DFT results

Q: What does r2SCAN meta-GGA give for KRuWO6 in P4/nmm?
A: The formation energy per atom is -1.79 eV per atom.